First-principles data

double perovskite CdO6Sr2W [P21/c] was studied in r²SCAN+rVV10, where its mean atomic volume equals 14 Å³ per atom.